Simulation summary

## Bi2MoO6 in I-42m
HSE06 results
crystal density: 7.215 g/cc
average distance from each atom to its closest neighbor: 2.028 Å
lattice parameter a: 4.207 Å
length of lattice vector c: 15.86 Å
⟨d⟩ from the Bi site to its 6 NNs: 2.381 Å
lab value: Bi2MoO6 (γ'', orthorhombic, metastable): density 7.85 g/cm³ (X-ray density)

## TaAu3SSe3 in R3m
r2SCAN+D3(BJ)-ATM results
electron effective mass m*: 0.20 m_0

## Ir3Ga in P4/mmm
vdW-DF-cx results
DOS within ~0.2 eV of EF: 0.871 states/eV per atom
average Fermi velocity: 4.305 10⁵ m/s

## Ga2InSb3 in Pmm2
PBEsol results
elastic-constant Debye temperature TD: 228.2 K

## ordered AgGaTe0.5Se1.5 in C2
HSE06 results
E_form: -0.5 eV atom⁻¹

## ordered ZnS0.5Se0.25Te0.25 in R3m
LDA results
calculated electronic band gap: 0.2 eV

## ordered SbP0.5As1.5Ga in Pmm2
HSE06 results
remark: without LO-TO splitting
maximum zone-center phonon frequency (no LO-TO splitting): 296 cm-1

## Ru6WTa in P4/mmm
HSE06 results
DOS within ~0.2 eV of EF: 0.806 states/eV per atom

## NiPd2Sc3 in P4/mmm, uniaxially strained by -2% along [110]
PBEsol results
remark: doubtful
energy relative to the unstrained structure: 2.253 meV per atom

## GeSnO3 in R-3
PET-OMat-S (machine-learned potential) results
cell volume per atom: 16 Å³/atom

## Mn2Ca2Ge2C in C2/m
PBEsol results
cell volume per atom: 17 Å³/atom

## V2NbB6 in P6/mmm
r2SCAN results
bulk resistivity at room temperature: 12 μΩ-cm